Computed values

Formula & Space group & System & Method & Remark & Result \\
\hline
monoclinic ZrO2 & P21/c & Ge on Zr's site next to Sc on Zr's site, charge 0, spin 1/2, about C1 symmetry, nucleus: O with 1 Ge at 1.86 Å and 1 Zr at 2.17 Å, with the most spin & hybrid DFT (HSE06) & a lower, rearranged state exists & ¹⁷O isotropic hyperfine coupling constant -54.4 MHz; anisotropic ¹⁷O hyperfine coupling constant b (A∥ = a + 2b) -89.7 MHz; ¹⁷O quadrupole coupling constant 9.25 MHz; EFG asymmetry (V$_{xx}$ − V$_{yy}$)/V$_{zz}$ 0.72; ∫(ρ↑ − ρ↓) dV over the atom's Voronoi cell 0.565 electrons; N$_s$↑ − N$_s$↓ in the atom's PAW sphere 0.011 electrons \\
bulk MgO & Fm-3m & etch reaction MgO(s) + 2 HCl(g) + NMe3(g) → MgCl2(NMe3)(g) + H2O(g) & HSE06-D3(BJ)//r2SCAN+rVV10 & only r2SCAN+rVV10 has a lab check's verdict & overall reaction energy per removed atom 0.26 eV \\